Simulation summary

* Pm-3m BaMoO₃ (100) on top of Pm-3m BaNbO₃ (100): r2SCAN+rVV10 work of separation 3.32 J/m², shortest distance across 2.06 Å, contact potential 0.831 eV
* Fm-3m LiCl (100) on top of Fm-3m NiO (100): r2SCAN+rVV10 work of separation 0.476 J/m², shortest distance across 2.02 Å, interface dipole -0.148 eV
* P63/mmc WSe2(0001) on P63/mmc CuScO2(10-10): r2SCAN+rVV10 work of separation 0.388 J/m², shortest distance across 2.79 Å, interface dipole -0.0633 eV
* Im-3m Mo (110) on top of P4/nmm CuMnAs (001): r2SCAN+rVV10 work of separation 4.47 J/m², shortest distance across 2.58 Å, contact potential -0.0344 eV
* Fm-3m Ir(111) on Pm-3m CuAu3(111): r2SCAN+rVV10 work of separation 3.79 J/m², shortest distance across 2.70 Å, contact potential 0.367 eV
* Im-3m Cs (100) on top of Cmcm YGe₃ (010): r2SCAN+rVV10 work of separation 1.35 J/m², shortest distance across 3.47 Å, contact potential -2.98 eV
* Fm-3m HfN(100) on P63/mmc Hf(10-10): r2SCAN+rVV10 work of separation 3.60 J/m², shortest distance across 2.25 Å, contact potential -1.70 eV
* Fm-3m Ac (100) on top of F-43m AlSb (100): r2SCAN+rVV10 (remark: this method failed a lab check: work of separation) work of separation 2.38 J/m²